Calculated properties

SrIr3Sn2 (P6/mmm) / r²SCAN / Sr 4d PDOS at EF (states/eV/Sr atom): 0.15 / Ir 5d PDOS at EF (states/eV/Ir atom): 0.48 / Sn 5s PDOS at EF (states/eV/Sn atom): 0.033 / Sn 5p PDOS at EF (states/eV/Sn atom): 0.26